DFT results

[r2SCAN] orthorhombic Sc5Pd2Al3 (#63): magnetic moment per atom = 0.00 μ_B/atom
[r²SCAN+rVV10] HoNiIn5 (P4/mmm) (remark: 4f moments left out): magnetic moment per atom = 0.00 μ_B/atom
[r2SCAN] tetragonal ordered Hf0.5Zr2.5Zn2 (#99): magnetic moment per atom = 0.00 μ_B/atom
[r2SCAN] Li2MoO4 (R-3): magnetic moment per atom = 0.00 μ_B/atom